[r2SCAN] NiCuZn5 in P4/mmm: Ni 3d electron count per atom (filled states) = 9.1, band center ε_3d − EF of occupied Ni states = -1.92 eV, Cu 3d electron count per atom (filled states) = 9.8, band center ε_3d − EF of occupied Cu states = -3.35 eV, Zn 3d electron count per atom (filled states) = 10, band center ε_3d − EF of occupied Zn states = -7.64 eV
[r2SCAN+U] KCr₃O₈ in C2/m: K 3p electron count per atom (filled states) = 6.0, occupied K 3p band center relative to the valence band maximum = -11.42 eV, Cr 3d electron count per atom (filled states) = 3.9, occupied Cr 3d band center relative to the valence band maximum = -3.82 eV, O 2p electron count per atom (filled states) = 4.7, occupied O 2p band center relative to the valence band maximum = -2.98 eV
[r2SCAN] Mg₅Sn₃ in Cmmm: Sn 5s electron count per atom (filled states) = 1.8, band center ε_5s − EF of occupied Sn states = -7.40 eV, Sn 5p electron count per atom (filled states) = 4.0, band center ε_5p − EF of occupied Sn states = -2.52 eV
[r2SCAN+rVV10] CmSI in R-3m: per-atom curium 6d orbital population (occupied states) = 1.8, per-atom curium 5f orbital population (occupied states) = 7.1, centroid of the occupied Cm 5f PDOS (VBM set to zero) = -2.39 eV, S 3p electron count per atom (filled states) = 4.6, occupied S 3p band center relative to the valence band maximum = -2.09 eV, I 5p electron count per atom (filled states) = 5.3